Computed values

r2SCAN+D3(BJ) run on Si2MoWO10 [P-1] (remark: doubtful: the cell and its end members may not have kept one structure) finished: ΔE_mix vs. C2/c SiWO5 and C2/c SiMoO5 = 0.424 meV atom⁻¹